Computed values

At the HSE06-D3(BJ)//r2SCAN+rVV10 level, the etch step (*As)2(*AsH)GaF → the surface without it + GaF(g) (GaF leaving; once the site has reacted with 1 HF) on bare (110)-oriented GaAs substrate (1.35 nm² cell) (remark: a structure isn't fully relaxed; it's only for a move to another site; its electronic state is in doubt; its k-points omit Γ, so the gap may be too wide; the saddle may be that of another motion) shows a calculated E_gap (thin slab, incl. surface states, TS) of 0.42 eV.
According to rev-vdW-DF2//r2SCAN+rVV10, GeH4/H:4H-SiC(0001), with each top-layer Si bonded to a single H (coverage 1.02 per nm², intact) (remark: not checked against measurements) has an adsorption energy, defined as E(adsorbate/surface) − E(surface) − E(free adsorbate) of -0.14 eV.
According to RPBE, RhSi [P213] (B20 structure, in tension along [110], other stresses relaxed) (remark: the same calculation in r2SCAN missed its lab check; the crystal gives way abruptly) has an ideal tensile strength (first maximum of the true stress) of 13.3 GPa.
According to HSE, a defect pair of oxygen replacing nitrogen and carbon replacing boron in c-BN (in its lowest form at each charge) (remark: not checked against measurements) has a lowest principal value of the elastic dipole tensor for q = +1, EF = E_VBM (positive = expansive) of -4.9 eV, a P2 (principal elastic dipole components ordered P1 ≤ P2 ≤ P3, positive = expansive), q = +1, EF = E_VBM of -4.9 eV and a maximum eigenvalue of the elastic dipole tensor Pij for q = +1 and EF = E_VBM (positive = expansive) of 18.8 eV.
According to r2SCAN-D4/SMD//B3LYP-D4, oxidation of the Ge-H bond of Ge(SiH3)3-H (SiGe cluster model) by H2O2(aq) with F⁻(aq) (3 further explicit waters, etchant at 1 mol/L, its parts already together, one-step oxidation) (remark: this method missed its lab check) has a ΔGRC relative to isolated reactants (T = 25 °C) of 21.5 kJ mol⁻¹, a TS free energy vs. isolated reactants (Ge-O and H-O made, Ge-H and O-O broken, with H transfer) at 25 °C of 86.5 kJ mol⁻¹ and a ΔG(separated reactants → product complex) at 25 °C of -321.0 kJ mol⁻¹.
At the r2SCAN-D4//ωB97X-D3(BJ) level, the gas-phase dissociation SbH2(NiPr2) → SbH2 + NiPr2 (remark: not checked against measurements) shows a bond dissociation energy (BDE) at 0 K of 1.70 eV.
According to HSE, a defect pair of tantalum replacing zirconium and scandium replacing zirconium in baddeleyite (ZrO2) (charge -1, spin 1/2, about C1 symmetry, nucleus: Sc with 7 O at 2.07 to 2.36 Å, part of the defect, 3.27 Å from the atom with the most spin) (remark: transition-metal guests' couplings missed their lab check) has an A(⁴⁵Sc) principal value of smallest magnitude of 3.76 MHz, a middle-magnitude principal ⁴⁵Sc HFCC of 4.29 MHz, a scandium-45 principal hyperfine parameter of greatest magnitude of 5.83 MHz and a ⁴⁵Sc contact hyperfine coupling due to core spin polarization of -0.16 MHz.
At the rev-vdW-DF2 level, SiH2CH3 on the Co/Si-terminated CoSi(100) surface at an initial Si adatom coverage of 13.7 nm⁻² (1.17 nm² cell) shows an adsorbate net charge from Bader charge analysis of 0.15 e, a ΔΦ (after minus before adsorption) of -0.14 eV and a top harmonic vibrational frequency of the adsorbed species of 3023 cm^-1.
At the B3LYP-D4/C-PCM level, the third transition state in the aqueous cleavage of the Si-O bond of Si(CH2OH)(OH)2-OSiH3 (a cluster model of a low-k film or a silane's monolayer) by H3PO4 (3 further explicit waters, etchant at 1 mol/L, associative path; at this point: Si-O breaks) shows a silicon–oxygen separation along the bond to the leaving group of 2.285 angstrom and a modulus of the imaginary frequency ωi of 67 cm^-1.
According to B3LYP-D4/C-PCM, the second transition state in the aqueous oxidation of the Si-H bond of SiH(SiH3)F-H (a cluster model of silicon) by H2O2 (3 further explicit waters, etchant at 1 mol/L, multistep oxidation; at this point: H-O forms, Si-H breaks, O-O breaks and H transfer) has a silicon–hydrogen separation along the bond to the leaving group of 1.603 angstrom and a modulus of the imaginary frequency ωi of 650 cm^-1.
According to rev-vdW-DF2, SiH2Cl2* → SiH2Cl* + Cl* on Ni/Si-terminated NiSi(111) with 6.9 Cl/nm² preadsorbed (1.16 nm² cell) (remark: this method missed its lab check on clean surfaces' barriers; the layer rearranges into a higher form than its reference, and a lower one may exist) has a transition-state energy relative to the separately adsorbed products of 1.17 eV.
According to rev-vdW-DF2//r2SCAN+rVV10, the etch step F(g) → F (on the site's own Ge), with the surface's Ge-Ge parted (the first reaction of F• near the Ge-Ge chain bond of (*Ge)(*GeH)GeF2; once the site has reacted with 1 HF) on Ge(110) whose top-layer Ge atoms each carry one H (1.36 nm² cell) (remark: not checked against measurements) has an energy of reaction, separated reactants to product of -3.75 eV.
At the r²SCAN level, a defect pair of a gallium-site vacancy and nitrogen replacing oxygen in monoclinic Ga2O3 (on the Ga site with 4 O neighbours at a mean 1.84 Å and the O site with 3 Ga neighbours at a mean 1.87 Å, net spin 1 μB at charge -1 and 0 μB at charge -2, in a metastable form at charge -1) (remark: one charge is never the lowest (negative U); from an extrapolated curve; such values missed their lab check) shows a reorganisation energy λ for q = -1, starting at the q = -2 equilibrium geometry of 1.13 eV and a dimensionless Huang–Rhys coupling constant S for the defect relaxing in charge state -1 from its charge -2 geometry of 33.
According to r2SCAN+rVV10 on r2SCAN geometries, Si-rich a-SiN:H (13% H) containing one added Ni atom (mean over cells' lowest sites) (remark: not checked against measurements; the glass is a bond-switching model; charge or spin leaves the guest in some cells) has a transition level ε(0/−1) measured from the VBM of 1.87 eV.
According to rev-vdW-DF2, solid Zr(C11H20N3)(iPr-guan)(NMe2)2 (C11H20N3 has SMILES CC(C)(C)n1ccn(C(C)(C)C)c1=[N-]) (molecular crystal, space group P212121, 4 formula units per primitive cell, hypothetical packing copied from the Ti analogue) has a mass per unit volume of 1.215 g/cm^3, a lattice constant along the shortest cell axis of 11.398 angstrom, an intermediate lattice parameter of 14.378 angstrom and a greatest of the three unit-cell edge lengths of 18.144 angstrom.
According to HISS, S on Si's site near the interface of pseudomorphic Si0.75Ge0.25 on Si(001) (3.3 Å into the Si0.75Ge0.25 from interface 1) (remark: one site in one model; the same calculation in HSE06 missed its lab check) has a +2/+1 trap level above the Si0.75Ge0.25 valence band edge of 0.35 eV and a +1/0 trap level above the Si0.75Ge0.25 valence band edge of 1.03 eV.